DFT-PBEsol run on ordered Ga0.8Al0.2As (I-4) (remark: without LO-TO splitting) finished: highest optical phonon frequency at Γ = 345 cm-1
hybrid DFT (HSE06) run on BaSrLaRuO6 (R3), +3% uniaxial strain along [11-20] (remark: not the ground state; without LO-TO splitting) finished: highest optical phonon frequency at Γ = 740 cm-1
PET-MAD-S 1.6 (machine-learned potential) run on IrPtCu6 (P4/mmm) (remark: without LO-TO splitting) finished: highest optical phonon frequency at Γ = 240 cm-1
hybrid DFT (HSE06) run on CuAlSnTe4 (I-4) (remark: without LO-TO splitting) finished: highest optical phonon frequency at Γ = 306 cm-1
MACE-MPA-0 (machine-learned potential) run on ZrAgCu4 (F-43m) (remark: without LO-TO splitting) finished: highest optical phonon frequency at Γ = 285 cm-1
hybrid DFT (HSE06) run on Pb3SnSTe3 (R3m), under uniaxial strain of -2% in the [0001] direction (remark: without LO-TO splitting) finished: highest optical phonon frequency at Γ = 184 cm-1
PET-OMat-S (machine-learned potential) run on MgZn3Se2Te2 (Pm) (remark: without LO-TO splitting) finished: highest optical phonon frequency at Γ = 268 cm-1
PET-OMAD-S+D3(BJ) (machine-learned potential) run on Mg3STe2 (P-3m1), +1% isotropic strain within the (10-10) plane (remark: without LO-TO splitting) finished: highest optical phonon frequency at Γ = 298 cm-1
r2SCAN+D3(BJ) run on tin zinc selenide (SnZnSe2) (R3m) (remark: without LO-TO splitting) finished: highest optical phonon frequency at Γ = 248 cm-1
rVV10 run on MoSeTe (P-3m1) (remark: without LO-TO splitting) finished: highest optical phonon frequency at Γ = 271 cm-1
DFT (r2SCAN) run on Cu-Sn compound Cu3Sn4 (C2/m), +3.38% shear, axes [100] and [010] (remark: without LO-TO splitting) finished: highest optical phonon frequency at Γ = 185 cm-1
DFT-PBEsol run on Ga4Al4P3As5 (Cm) (remark: without LO-TO splitting) finished: highest optical phonon frequency at Γ = 427 cm-1